DFT results

optB88-vdW//r2SCAN+rVV10 run on amorphous HfO2 with 6.7 F per nm², reaction [C4H9S]* + Ru(tmm)(CO)3 → [C4H9S]Ru(tmm)(CO)2* + CO (Ru(tmm)(CO)3 = tricarbonyl(trimethylenemethane)ruthenium) at a full inhibitor layer of butanethiol (bound by BuSH + F* → C4H9S* + HF; 4.2 per nm²), 1.19 nm² cell (remark: not checked against measurements; one patch of a glass that a learned potential made; the slab has a lower form) finished: reaction energy to the adsorbed products, relative to the separated reactants = 1.00 eV, reaction energy including product desorption, relative to the separated reactants = 1.25 eV
optB88-vdW//r2SCAN+rVV10 run on bare TiN(100), reaction Mo(CO)6 → Mo(CO)5* + CO* at a full inhibitor layer of 1,3-dimethylimidazol-2-ylidene (bound by IMe → C5H7N2* + ½ H2; 3.4 per nm²), less one molecule per cell,, 1.78 nm² cell (remark: not checked against measurements; from a constrained structure, not a true saddle) finished: transition-state energy referenced to the reactants at infinite separation = -0.23 eV, activation barrier relative to the adsorbed state = 0.86 eV, TS energy on the inhibited surface relative to that on the uninhibited surface, each at its best site = 0.59 eV
HSE06-D3(BJ)//r2SCAN+rVV10 run on amorphous SiO2 with 4.1 OH per 100 Å² of surface, MoO2Cl2 adsorbed on a full inhibitor layer of (dimethylamino)dimethyl(3,3,3-trifluoropropyl)silane (bound by SiMe2(C2H4CF3)(NMe2) + H* → SiC5H10F3* + C2H7N; 2.1 per nm²), A = 1.45 nm² per cell (remark: not checked against measurements; one patch of a glass that a learned potential made; the slab has a lower form) finished: molecular ΔE_ads (negative for binding) = -0.55 eV
transition-state theory on optB88-vdW//r2SCAN+rVV10 run on clean (110) facet of W, reaction Mo(cht)(CO)3 → C10H7MoO3* + H* (by C-H scission; Mo(cht)(CO)3 = tricarbonyl(cycloheptatriene)molybdenum) at a full inhibitor layer of 3-hexyne (bound by hexyne → C6H9* + ½ H2; 3.4 per nm²), 10 Pa gas pressure, 1.48 nm² cell (remark: not checked against measurements; from a constrained structure, not a true saddle; the top may be a constrained point on the way into the layer; with estimated vibrations) finished: Arrhenius activation energy referenced to the adsorbed state at 250 °C = 2.90 eV, log10 of the rate constant from the adsorbed state in s⁻¹ at 250 °C = -18.6, log10 of the reverse rate constant in s⁻¹ at 250 °C = 8.6, log10 of the reactive uptake coefficient at 250 °C = -30.5